DFT results

indium zinc oxide (amorphous, 1 In per 5 Zn), O atom (bonded to 4 Zn; 2.89 Å from the defect) at an O vacancy (charge +2; the missing O was bonded to 4 Zn; nearest metals Zn at 1.9 Å, Zn at 1.9 Å, Zn at 2.1 Å, Zn at 2.3 Å and Zn at 3.4 Å) by DFT-r2SCAN (remark: such values missed their lab check; a learned potential made the glass; includes a lasting rearrangement of the glass) => ¹⁷O NMR quadrupolar coupling parameter C_Q -2.34 MHz, η (EFG) 0.39
amorphous oxide with a metal composition of In:Ga:Zn = 1:4:1, O atom (bonded to 3 Ga; 3.66 Å from the defect) at interstitial H (charge -1; as a hydroxyl; nearest metals Ga at 2.4 Å, Ga at 2.7 Å, In at 2.8 Å, In at 3.0 Å and Ga at 3.1 Å) by DFT-r2SCAN (remark: such values missed their lab check; a learned potential made the glass; metals trap two of the electrons, and in HSE06 such forms are almost never as stable as charge +1) => ¹⁷O NMR quadrupolar coupling parameter C_Q 4.25 MHz, η (EFG) 0.37